First-principles data

C₁₆H₁₆Br₂O₄S₂ [C2/c] by DFT-HSE06 → computed smallest direct gap 4.66 eV, bandgap calculated with spin–orbit coupling (SOC) 4.63 eV
K2LiIn3I6 [C2/m] by r²SCAN+rVV10 → computed smallest direct gap 2.57 eV, bandgap calculated with spin–orbit coupling (SOC) 2.48 eV
BaCo(SeO₄)₂ [R3̄] by r²SCAN+U → computed smallest direct gap 3.67 eV
K2CrSnF6 [C2/m] by r²SCAN+U → computed smallest direct gap 2.06 eV, bandgap calculated with spin–orbit coupling (SOC) 1.96 eV
Ba₃Bi₂PuO₉ [P3̄m1] by DFT-HSE06 → computed smallest direct gap 0.99 eV
Ba₂TaMoN₅ [Cmc2₁] by DFT-r2SCAN → computed smallest direct gap 2.00 eV, bandgap calculated with spin–orbit coupling (SOC) 1.71 eV
La₄PtS₇ [C2/m] by DFT-HSE06 → computed smallest direct gap 0.70 eV, bandgap calculated with spin–orbit coupling (SOC) 0.35 eV, computed direct gap E_g,dir with spin-orbit coupling included 0.79 eV
SrAgTeI [R3̄m] by r²SCAN+rVV10 → computed smallest direct gap 2.19 eV, bandgap calculated with spin–orbit coupling (SOC) 1.99 eV
Cs₂SrVCl₆ [Fm3̄m] by r²SCAN+U+rVV10 → computed smallest direct gap 3.25 eV
Mg₃FeSi₂O₈ [P2₁/c] by DFT-HSE06 → computed smallest direct gap 4.08 eV
NiCoGeO₄ [P4₁22] by DFT-HSE06 → computed smallest direct gap 3.53 eV
C₆H₁₅NO₄ [P3̄] by DFT-HSE06 → computed smallest direct gap 7.39 eV, bandgap calculated with spin–orbit coupling (SOC) 7.26 eV